1. Mg6GeO8 [#225]: r2SCAN meta-GGA enthalpy of formation -2.8 eV atom⁻¹